Calculated properties

Y2MnNi4Ge3 in P-4m2, no. 115; DFT-r2SCAN; volume: 15.8 A^3/atom